AuSnBi in I4mm, lattice parameters set to AgSnBi values by r²SCAN+rVV10 (remark: doubtful: the k-mesh, or the interpolation on it, may be too coarse) -> ⟨d⟩ from the Au site to its 12 NNs 3.143 Å